Simulation summary

- Pb2ZrTiO6 (space group R3m), As on O's site, on the 9b site with 1 Zr + 1 Ti + 1 Pb neighbours at a mean 2.19 Å: r²SCAN shortest As–O bond length, q = +7 1.71 Å, distance of the As atom from the lattice site, charge +7 2.87 Å
- cubic lanthana, substitutional As impurity at the La site (As_{La}), lattice site of multiplicity 8 and Wyckoff letter a, bonded to 6 O, bond lengths averaging 2.45 Å: HSE shortest As–O bond length, q = +2 1.69 Å, distance of the As atom from the lattice site, charge +2 0.69 Å, shortest As–O bond length, q = 0 1.81 Å, distance of the As atom from the lattice site, charge 0 0.60 Å